the Ti3Mn–amorphous HfO2 interface was studied in r2SCAN meta-GGA (remark: a learned potential made the glass), where its vacuum WF of the gate electrode with the dielectric removed equals 3.569 eV and its unrelaxed W_sep equals 3.889 J/m^2.

Within r2SCAN meta-GGA, IrSc on amorphous HfO2 (remark: a learned potential made the glass) is found to have a vacuum WF of the gate electrode with the dielectric removed of 3.102 eV and an unrelaxed W_sep of 3.710 J/m^2.

Within r2SCAN meta-GGA, the Pt3Ir–amorphous HfO2 interface (remark: a learned potential made the glass) is found to have a vacuum WF of the gate electrode with the dielectric removed of 5.299 eV and an unrelaxed W_sep of 1.527 J/m^2.

the largely disordered HfPd–amorphous HfO2 interface was studied in r2SCAN meta-GGA (remark: a learned potential made the glass), where its vacuum WF of the gate electrode with the dielectric removed equals 3.531 eV and its unrelaxed W_sep equals 3.944 J/m^2.

the BiRu–amorphous Al2O3 interface was studied in r2SCAN meta-GGA (remark: a learned potential made the glass), where its vacuum WF of the gate electrode with the dielectric removed equals 3.998 eV and its unrelaxed W_sep equals 0.128 J/m^2.

Within r2SCAN meta-GGA, the crystalline Mo3NbC4–amorphous ZrO2 interface, interfacial oxygen 7 nm⁻² (remark: a learned potential made the glass) is found to have a vacuum WF of the gate electrode with the dielectric removed of 5.807 eV.

the largely disordered MoSr–amorphous HfSiO4 interface, interfacial oxygen 2 nm⁻² was studied in r2SCAN meta-GGA (remark: a learned potential made the glass), where its vacuum WF of the gate electrode with the dielectric removed equals 2.658 eV and its unrelaxed W_sep equals 2.517 J/m^2.

the crystalline NbTaN2–amorphous Al2O3 interface, interfacial oxygen 2 nm⁻² was studied in r2SCAN meta-GGA (remark: a learned potential made the glass), where its vacuum WF of the gate electrode with the dielectric removed equals 4.834 eV and its unrelaxed W_sep equals 3.036 J/m^2.